The reaction AlCl3(TMEDA)* + 3 H* (on O) → Al vacancy holding 3 H + AlCl3(TMEDA)(g) (TMEDA = tetramethylethylenediamine) at a top Al atom (originally bonded to 3 O) on clean (0001)-oriented α-Al2O3 slab (1.37 nm² cell) was studied in RPBE//r²SCAN+rVV10 (remark: not checked against measurements; a state may be metastable), where its desorption energy of the etching product equals 0.71 eV.
The reaction AlH* + 2 F* → Al vacancy + AlHF2(g) at a top Al atom (originally bonded to 5 F) on non-crystalline AlF3 (1.39 nm² cell) was studied in r²SCAN+rVV10 (remark: not checked against measurements; one site of one small amorphous model), where its desorption energy of the etching product equals 4.20 eV.
The reaction Hf(OiPr)4* + 4 H* (on O) → Hf vacancy holding 4 H + Hf(OiPr)4(g) at a top Hf atom (originally bonded to 6 O) on bare m-HfO2(-111) surface (1.31 nm² cell) was studied in RPBE//r²SCAN+rVV10 (remark: not checked against measurements; crowded by its periodic images; the last uptake includes an O atom's return to its site), where its desorption energy of the etching product equals 0.31 eV.
Within RPBE//r²SCAN+rVV10, the reaction GaH* + 2 F* → Ga vacancy + GaHF2(g) at a top Ga atom (originally bonded to 3 F and 2 O) on fluorinated β-phase Ga2O3(010) with 11.6 F per square nanometre (1.37 nm² cell) (remark: not checked against measurements; a state may be metastable; the surface is metastable, as it has a lower form) is found to have a desorption energy of the etching product of 2.27 eV.
Within r²SCAN+rVV10, the reaction Hf(acac)4* → Hf vacancy + Hf(acac)4(g) at a top Hf atom (originally bonded to already come out onto the surface, 6.3 Å from its site, and has 6 F) on fluorinated monoclinic HfO2(-111), with 18.3 F per nm² (in a rebuilt form of the surface, 1.31 nm² cell) (remark: not checked against measurements; a state may be metastable; crowded by its periodic images; the surface has many rebuilt forms, and lower ones may exist; the surface is metastable, as it has a lower form) is found to have a desorption energy of the etching product of 4.01 eV.
The reaction ZrCl2* + 2 F* → ZrF2Cl2(g) at the added Zr atom (originally bonded to 6 F) on (100) surface of β-ZrF4 with one ZrF4 unit added (1.54 nm² cell) was studied in rev-vdW-DF2//r²SCAN+rVV10 (remark: not checked against measurements), where its desorption energy of the etching product equals 1.20 eV.
The reaction Y(py)* + 3 F* → Y vacancy + YF3(py)(g) (py = pyridine) at a top Y atom (originally bonded to 8 F) on YF3(010) slab (1.66 nm² cell) was studied in RPBE//r²SCAN+rVV10 (remark: not checked against measurements), where its desorption energy of the etching product equals 2.52 eV.
The reaction Zr(OCH3)* + 3 F* → Zr vacancy + ZrF3(OCH3)(g) at a top Zr atom (originally bonded to 6 F) on (100)-oriented β-ZrF4 surface (1.54 nm² cell) was studied in r²SCAN+rVV10 (remark: not checked against measurements), where its desorption energy of the etching product equals 3.87 eV.